## Ga dangling bond back-bonded to three N atoms near the interface of SiO2 on the polar faces of GaN, 0.7 Å into the GaN from interface 1, the Ga face, (0001), of GaN against SiO2, total charge 0, reaction: among the atoms of Ga• + HCl, a step that breaks O-H and forms Ga-Cl
RPBE results
remark: one path at one site in one model; a more direct path may be much lower; a doubtful saddle; no saddle lies above both ends; not checked against measurements
TS energy referenced to the separated reactants, neutral dangling bond and gas-phase HCl: 1.53 eV

## O₂Si≡Si• centre near the SiO2/Si(001) interface, model 2, 0.9 Å into the amorphous SiO2 from interface 1, total charge 0, reaction: Si• + HCl → Si-Cl + H
r2SCAN+rVV10 results
remark: one path at one site in one model; a route with other bond changes is lower; not checked against measurements
TS energy referenced to the separated reactants, neutral dangling bond and gas-phase HCl: 0.21 eV

## near-interface trivalent silicon (two N back bonds, one O back bond), Si2N2O on Si(001), 3.5 Å into the amorphous Si2N2O from interface 1, total charge 0, reaction: Si• + HCl → Si-Cl + H
HSE06 hybrid DFT results
remark: one path at one site in one model; an end point may not be fully relaxed; more than one step, with one saddle converged; not checked against measurements
TS energy referenced to the separated reactants, neutral dangling bond and gas-phase HCl: 1.57 eV

## a Si dangling bond (backed by two C and one N) near the interface of nitrided SiO2 on 4H-SiC(11-20), 0.6 Å into the 4H-SiC from interface 1, total charge 0, reaction: Si• + HCl → Si-Cl + H
RPBE results
remark: one path at one site in one model; not checked against measurements
TS energy referenced to the separated reactants, neutral dangling bond and gas-phase HCl: 1.72 eV
reaction energy for infinitely separated reactants and products: 0.81 eV

## near-interface Si dangling-bond defect (two Ge neighbors, one Si neighbor) in HfO2/SiO2/strained Si0.75Ge0.25(001) (lattice-matched in plane to Si), 0.6 Å into the Si0.75Ge0.25 from interface 4, the lower (001) face of Si0.75Ge0.25 against SiO2, total charge 0, reaction: Si• + HCl → Si-Cl + H
HISS results
remark: one path at one site in one model; a route with other bond changes is lower; the released atom ends up bonded, not free; not checked against measurements
TS energy referenced to the separated reactants, neutral dangling bond and gas-phase HCl: 2.02 eV

## a Ga dangling bond (backed by three N) near the interface of SiO2 on the polar faces of Al0.25Ga0.75N, 0.6 Å into the Al0.25Ga0.75N from interface 1, the metal face, (0001), of Al0.25Ga0.75N against SiO2, total charge 0, reaction: Ga• + HCl → Ga-Cl + H
HISS results
remark: one path at one site in one model; the released atom ends up bonded, not free; an end point may not be fully relaxed; may include a change elsewhere in the stack; more than one step, with one saddle converged; not checked against measurements
TS energy referenced to the separated reactants, neutral dangling bond and gas-phase HCl: 0.85 eV

## SiO2 on pseudomorphic Si0.75Ge0.25(001) with the in-plane lattice constant of Si, Si dangling bond (backed by two Si and one Ge, a model of the Pb1 centre) near the interface, 1.0 Å into the Si0.75Ge0.25 from interface 1, total charge 0, reaction: Si• + HCl → Si-Cl + H
RPBE results
remark: one path at one site in one model; a route with other bond changes is lower; not checked against measurements
TS energy referenced to the separated reactants, neutral dangling bond and gas-phase HCl: 2.41 eV